DFT results

BaIr2O6 (space group P-31m) / r2SCAN meta-GGA / stiffness matrix element C11 212 GPa / stiffness matrix element C12 139 GPa / stiffness matrix element C13 51.1 GPa / stiffness matrix element C33 91.3 GPa / stiffness matrix element C44 29.6 GPa / stiffness matrix element C15 13.1 GPa